According to MACE-MPA-0 (machine-learned potential), Ag2Cu3 (space group R-3m) has a formation energy from the elements of 0.10 eV per atom.
At the DFT (PBEsol) level, B1 Ir6 Y2 (space group Fm-3m) shows a formation energy from the elements of -0.63 eV per atom.
According to r²SCAN+SOC, TaV2Si6 (space group C222) has a formation energy from the elements of -0.44 eV per atom.
At the MACE-MPA-0 (machine-learned potential) level, a sheet of Hf3VTe8 (space group R-3m) (1 layer) (remark: doubtful: it includes the strain energy of another functional's geometry) shows a formation energy from the elements of -0.70 eV per atom.
At the r2SCAN meta-GGA level, Ag9 Cu1 (space group Pmmm) shows a formation energy from the elements of 0.04 eV per atom.
According to MS1, As1 Ba4 Hg2 P3 (space group Cm) (remark: doubtful: it includes the strain energy of another functional's geometry) has a formation energy from the elements of -0.96 eV per atom.
According to SCAN+rVV10, Ba1 Na1 O7 Sc1 Si2 (space group P21/m) (remark: doubtful: it includes the strain energy of another functional's geometry) has a formation energy from the elements of -3.30 eV per atom.
According to r²SCAN+D3(BJ)-ATM, Mo5 Ta4 Ti1 (space group P4/mmm) (remark: doubtful: it includes the strain energy of another functional's geometry) has a formation energy from the elements of -0.15 eV per atom.
At the PBEsol+D3 level, Ag3PO4 (space group R3c) (remark: doubtful: it includes the strain energy of another functional's geometry) shows a formation energy from the elements of -1.04 eV per atom. Experimentally, Ag3PO4 (cubic, P-43n) has a formation enthalpy of -990 kJ/mol (298 K).
At the DFT-LDA level, SrN6 (space group Fddd) (remark: doubtful: it includes the strain energy of another functional's geometry) shows a formation energy from the elements of -0.56 eV per atom. Experimentally, it has a formation enthalpy of 8.8 kJ/mol (298 K).
According to r2SCAN meta-GGA, P1 S1 U1 (space group P4/nmm) (remark: doubtful: it includes the strain energy of another functional's geometry) has a formation energy from the elements of -1.40 eV per atom.
At the optB88-vdW level, S1 Sn2 Te1 (space group Pmc21) shows a formation energy from the elements of -0.46 eV per atom.
At the SevenNet-0 (machine-learned potential) level, Ge1 O10 Si1 Sn2 Zn2 (space group C2) shows a formation energy from the elements of -1.81 eV per atom.
At the MACE-MPA-0+D3(BJ) (machine-learned potential) level, double perovskite Ca2ScSbO6 shows a formation energy from the elements of -2.99 eV per atom.
At the PET-OMAD-S (machine-learned potential) level, Ag13 In2 (space group P-1) shows a formation energy from the elements of -0.02 eV per atom.
According to rev-vdW-DF2, Pt1 Se2 Ta1 Te2 (space group Pm) has a formation energy from the elements of -0.40 eV per atom.
According to DFT (PBEsol), Co1 Cu2 Ni1 (space group R-3m) has a formation energy from the elements of 0.08 eV per atom.
At the PET-OMat-S (machine-learned potential) level, Co6 Ga1 Ge1 Nb4 (space group P-6m2) shows a formation energy from the elements of -0.29 eV per atom.
At the r²SCAN+D3(BJ) level, an isolated sheet of Re1 S3 Se3 W2 (space group Cm) (1-layer) shows a formation energy from the elements of -0.53 eV per atom.
At the PET-OMat-S (machine-learned potential) level, Cl2 Hg1 S1 Sb2 Se1 (space group Cm) (remark: doubtful: it relaxed to a cell whose proportions differ from the given one's by over 8%) shows a formation energy from the elements of -0.53 eV per atom.
At the r2SCAN meta-GGA level, Cu7Al (space group R-3m) shows a formation energy from the elements of -0.01 eV per atom.
At the r²SCAN+SOC level, Cu1 In1 Sn1 (space group P42/mmc) (remark: doubtful: it includes the strain energy of another functional's geometry) shows a formation energy from the elements of -0.01 eV per atom.
According to BEEF-vdW, Hf3VS4Se4 (space group Pm) (remark: doubtful: it includes the strain energy of another functional's geometry) has a formation energy from the elements of -1.27 eV per atom.
At the HSE06+D3(BJ) level, InAlSe3 (space group R3m) (remark: doubtful: it includes the strain energy of another functional's geometry) shows a formation energy from the elements of -0.75 eV per atom.